Formula	Case	Functional	Remark	Result
antipolar Pbca HfO2 (100) slab in vacuum (6 cation layers)	indexed with a = 10.0 Å, b = 5.2 Å, c = 5.0 Å, 1 × (O → NH) per 26 Å² on each surface	r2SCAN+rVV10	not checked against measurements; the bare film is only metastable	energy change from the bare film (per O replaced by NH, taking up NH3 and giving off H2O, negative if favorable) 1.153 eV
freestanding Hf0.5Zr0.5O2 membrane with (101) faces and 5 cation layers, derived from the tetragonal P42/nmc polymorph	indexing cell: 3.6 × 3.6 × 5.2 Å, cation order: alternating Hf/Zr planes, H2O coverage: 1 per 45 Å² cell on each face	r2SCAN+rVV10	this method missed its lab check; the bare film is only metastable	energy change from the bare film (per H2O taken up, negative if favorable) -1.810 eV